Computed values

r²SCAN gives In1 La3 Rh8 in R3m a plasma energy ħω_p of 3.01 eV, a root mean square (RMS) electron velocity on the Fermi surface of 2.56 ×10⁵ m/s, an interconnect figure of merit ρλ of 16.1 ×10⁻¹⁶ Ω m², a lowest plasma frequency ωp of 2.57 eV, a plasma frequency along the direction where it is highest of 3.21 eV and a resistivity–mean free path product along the best axis of 14.5 ×10⁻¹⁶ Ω m².
r²SCAN gives Al1 Ga1 Hf1 in Imma a plasma energy ħω_p of 2.26 eV, a root mean square (RMS) electron velocity on the Fermi surface of 4.05 ×10⁵ m/s, an interconnect figure of merit ρλ of 43.5 ×10⁻¹⁶ Ω m², a lowest plasma frequency ωp of 2.18 eV, a plasma frequency along the direction where it is highest of 2.42 eV and a resistivity–mean free path product along the best axis of 40.8 ×10⁻¹⁶ Ω m².
r²SCAN gives Ba3 P2 Rh7 in R-3m a plasma energy ħω_p of 3.04 eV, a root mean square (RMS) electron velocity on the Fermi surface of 3.25 ×10⁵ m/s, an interconnect figure of merit ρλ of 18.9 ×10⁻¹⁶ Ω m², a lowest plasma frequency ωp of 2.88 eV, a plasma frequency along the direction where it is highest of 3.34 eV and a resistivity–mean free path product along the best axis of 15.1 ×10⁻¹⁶ Ω m².
r²SCAN gives As1 Ca2 Pd1 in P21/m a plasma energy ħω_p of 2.18 eV, a root mean square (RMS) electron velocity on the Fermi surface of 2.74 ×10⁵ m/s, an interconnect figure of merit ρλ of 30.6 ×10⁻¹⁶ Ω m², a lowest plasma frequency ωp of 1.23 eV, a plasma frequency along the direction where it is highest of 2.63 eV and a resistivity–mean free path product along the best axis of 23.1 ×10⁻¹⁶ Ω m².